Ga<sub>3</sub>Cu<sub>3</sub>SiSe<sub>8</sub> (space group P-4, tetragonal) by DFT (r2SCAN) => crystal density 5.23 g/cm³, energy relative to competing phases 6 meV per atom, cohesive energy E<sub>c</sub> 3.57 eV atom⁻¹
LiSr2PdH5 (space group Pmmm) by DFT (r2SCAN) => r2SCAN electron-phonon resistivity at room temperature in the lowest-resistivity direction 37.80 micro-ohm cm, ρ<sub>max</sub>/ρ<sub>min</sub> over crystal directions in r2SCAN 3.71, ρ<sub>ph</sub>(77 K) from Ziman's formula with r2SCAN 4.23 micro-ohm cm, temperature coefficient of resistivity (TCR) due to electron-phonon scattering at room temperature 0.539 % per K, r2SCAN Drude scattering time τ at room temperature 9.6 fs, plasma energy ħω_p (r2SCAN) 3.08 eV
KLi5Sb2 (space group R-3m) by DFT (r2SCAN) => volume 21.9 Å³ per atom
NaCaBe4As4 (space group Cmmm) by r2SCAN+rVV10 => volume 17.1 Å³ per atom
CaNbO<sub>4</sub>H (space group P2<sub>1</sub>, monoclinic) by DFT (r2SCAN) => ion-clamped dielectric constant 4.14, frequency of the lowest Γ-point optical mode 124 cm-1, highest zone-centre vibrational frequency including the LO shift 3476 cm-1, mean polar phonon frequency 218 cm-1
AgCsF<sub>3</sub> (space group I4/mcm, tetragonal) by DFT (r2SCAN) => E<sub>f</sub> -2.09 eV atom⁻¹
Ga<sub>2</sub>Sr<sub>3</sub>Si<sub>2</sub> (space group Immm, orthorhombic) by phonons alone in PBEsol, at 300 K => electron MFP at room temperature 7.5 nm
WO<sub>2</sub>I<sub>2</sub> (space group I4/mmm, tetragonal) by rev-vdW-DF2 => theoretical energy band gap 0.00 eV